- In1 S3 Sb1 (space group P3m1, #156): rVV10 bulk modulus 40 GPa
- Ge1 Hg3 O4 (space group P1, #1), +1.5% (100) biaxial strain: rev-vdW-DF2 (remark: doubtful) hole mass (harmonic mean over directions) 1.155 m_e
- Au1 Fe1 Ti4 (space group P4/mmm, #123): r2SCAN density 7.929 g/cm³, mean distance to the nearest neighbour 2.694 Å, lattice constant a 2.967 Å, lattice constant c 10.57 Å, mean distance from the Fe site to its 8 nearest neighbours 2.559 Å
- ordered InAs₀.₂₅Sb₀.₇₅ (space group I4̄2m, #121): HSE06 formation energy -0.3 eV per atom
- Mn3 Sn1 (space group Fm3̄m, #225): r²SCAN+rVV10 (remark: not the ground state; doubtful) orbital moment of the most magnetic element 0.008 μB
- Cu2 Mn1 Sn1 (space group Fm3̄m, #225), tetrahedral magnetic structure: LDA calculated band gap 0.0 eV
- Nb1 Sn6 V2 (space group C222, #21): revTPSS density of states within about 0.2 eV of the Fermi level 0.595 states/eV per atom, spin polarisation near the Fermi level 20.01 %, largest spin moment on one atom 1.257 μB
- Br6 Ga1 Ti1 (space group R3̄, #148): PET-OMat-S (machine-learned potential) formation energy -1.0 eV per atom
- C2 N5 Ti7 (space group C2/m, #12), at a pressure of 4 GPa: r2SCAN lattice constant a 9.955 Å, lattice constant b 3.003 Å, lattice constant c 9.012 Å, density 5.318 g/cm³, mean distance to the nearest neighbour 2.107 Å, shortest distance from N to its first shell of neighbours 2.102 Å
- CrRu2MgZn (space group Pmmn), +2.25% biaxial strain in the (100) plane: optB86b-vdW density of states within about 0.4 eV of the Fermi level 0.851 states/eV per atom
- Ag3 Ga1 Sr4 (space group Pmm2, #25): r2SCAN density 4.904 g/cm³, mean distance to the nearest neighbour 3.072 Å, lattice constant a 4.429 Å, lattice constant b 4.782 Å, lattice constant c 11.89 Å, mean distance from the Ag site to its 2 nearest neighbours 2.857 Å
- calcium oxide (space group Pm3̄m, #221), at a pressure of 6 GPa: rSCAN hole mass (harmonic mean over directions) 0.723 m_e
- CH₃F₂NOS (space group P1̄, #2), under biaxial strain of +2% in the (100) plane, other dimensions fixed: r²SCAN+D4 energy relative to the unstrained cell 0.550 meV/atom, mean in-plane stress, positive in tension 0.364 GPa
- Cs1 Na2 Se3 Ta1 Te1 (space group Cm, #8): HSE06 formation energy -1.1 eV per atom
- C2CuN2Se2 (space group C2/m): PBEsol+DMFT largest lasting moment of a d shell in the paramagnet 0.050 μB, largest instantaneous moment of a d shell 0.419 μB, mass enhancement of the quasiparticles 1.018
- Cd6 O8 Si1 (space group Fm3̄m, #225), at a pressure of 2 GPa: HSE06 volume 13 Å³ per atom